Calculated properties

crystal  symmetry  system  theory  remark  result
initially bare ZrN(100), after replacing 9.5 N per nm² by 3 F each  -  0.84 nm² cell  RPBE//r2SCAN+rVV10  a rebuilt layer, which a real surface needn't reach; its electronic state is in doubt  WF 5.03 eV; ΔΦ relative to the unmodified surface 2.91 eV
TaC  Fm3̄m, #225  freestanding (100) thin film (t = 2.9 nm), 13 atomic layers  PBEsol on rescaled r2SCAN geometries  this method missed its lab check on elements' work functions  work function Φ 3.78 eV
initially clean Ta(110) after adsorption of 13.0 O atoms per nm²  -  0.92 nm² cell  RPBE//r2SCAN+rVV10  r2SCAN+rVV10 missed its lab check on level shifts  WF 4.63 eV; ΔΦ relative to the unmodified surface 0.00 eV
initially clean Ag(111) after adsorption of 6.9 N atoms per nm²  -  0.86 nm² cell  rev-vdW-DF2//r2SCAN+rVV10  a rebuilt layer, which a real surface needn't reach; r2SCAN+rVV10 missed its lab check on level shifts  WF 6.12 eV; ΔΦ relative to the unmodified surface 1.38 eV